According to r2SCAN meta-GGA, orthorhombic Cu2 Li1 S4 V1 in Fmm2, orthorhombic (temperature: 300) has a lattice thermal conductivity in its best direction at 300 K by the Boltzmann equation in r2SCAN of 7.87 W/(m K), a mean lattice thermal conductivity with one isotope of each element at 300 K by the Boltzmann equation in r2SCAN of 5.64 W/(m K), a share of the heat-carrying phonons' scattering that is by four-phonon collisions at 300 K by the Boltzmann equation in r2SCAN of 18 % and a free path beyond which half of the heat is carried at 300 K by the Boltzmann equation in r2SCAN of 45.8 nm.